Simulation summary

Calculations on substitutional bismuth in cubic diamond (carbon) (charge state +1) with PBEsol (partly with r²SCAN force constants) + T-matrix (remark: not checked against measurements; from a small supercell, whose images affect the defect strongly) yield a resonance frequency for phonon scattering of 4.8 THz.
Calculations on a manganese dopant on a silicon site in 3C-carborundum (space group F4̄3m) (defect charge +1, spin magnetic moment 2 μB) with PBEsol (partly with r²SCAN force constants) + T-matrix (remark: not checked against measurements; the defect's scattering is probably a little low; a weak resonance can come from the cell's size; leaves out scattering by the defect's spin or reorientation; from a small supercell, whose images affect the defect strongly) yield a resonance frequency for phonon scattering of 6.4 THz.
With HSE06 (partly with r²SCAN force constants) + T-matrix, we obtain for a barium dopant on a gallium site in gallium(III) arsenide (charge state -1, Ba relaxed off-center) (remark: not checked against measurements; the defect's scattering is probably a little low; a weak resonance can come from the cell's size; from a small supercell, whose images affect the defect strongly; rough, as an atom is too loosely held to be harmonic) a resonance frequency for phonon scattering of 0.66 THz.
With HSE06 (partly with r²SCAN force constants) + T-matrix, we obtain for a copper interstitial defect in zinc blende boron monoarsenide (charge state +1) (remark: not checked against measurements) a resonance frequency for phonon scattering of 3.4 THz.
Calculations on an indium dopant on a boron site in cubic boron monophosphide (uncharged) with r²SCAN + T-matrix (remark: not checked against measurements) yield a resonance frequency for phonon scattering of 3.5 THz.
Calculations on a lanthanum dopant on an aluminum site in aluminium nitride (uncharged) with PBEsol (partly with r²SCAN force constants) + T-matrix (remark: not checked against measurements; from a small supercell, whose images affect the defect strongly) yield a resonance frequency for phonon scattering of 2.5 THz.
Calculations on substitutional antimony in elemental silicon (charge state +1) with HSE06 (partly with r²SCAN force constants) + T-matrix (remark: not checked against measurements) yield a resonance frequency for phonon scattering of 2.7 THz.
Calculations on a selenium dopant on a nitrogen site in gallium(III) nitride (charge state +1) with r²SCAN + T-matrix (remark: not checked against measurements; the defect's scattering is probably a little low; a weak resonance can come from the cell's size) yield a resonance frequency for phonon scattering of 3.3 THz.